First-principles data

With RPBE on r2SCAN geometries, we obtain for Au diffusion by exchange with a vacancy in RhAl [Pm-3m] (Rh sublattice, paired with V_Rh, rich limits at the elemental references or the onset of spontaneous vacancy formation, other compounds not considered) (remark: the same calculation in r2SCAN missed its lab check; an upper bound; diffusion in real samples may be far faster) an activation energy of diffusion with equilibrium vacancies (Rh-rich) of 4.45 eV and an activation energy of diffusion with equilibrium vacancies (Al-rich) of 2.86 eV. With LAK on r2SCAN geometries, we obtain for zinc-doped SiGe (F-43m) with a dopant concentration of 7.3×10²⁰ atoms/cm³ (3.12% of the germanium replaced) (ordered alloy, neutral dopants in a periodic supercell, undoped r2SCAN lattice parameters, without SOC) (remark: not checked against measurements) an energy of the conduction valley at L relative to the band edge (undoped host) of 0.451 eV and a change on doping in the energy of the conduction valley at L relative to the band edge of 0.012 eV.